{"formula": "NbN", "sg": "No. 109", "case": "-1.2% biaxial strain parallel to (001)", "xc": "PBEsol on HSE06 bands + spin-orbit coupling", "isotropically averaged hole mobility (T = 300 K) [cm2/V·s]": 3417, "in-plane averaged hole mobility μh (strained plane, T = 300 K) [cm2/V·s]": 4176, "hole mobility perpendicular to the strained plane at 300 K [cm2/V·s]": 1899}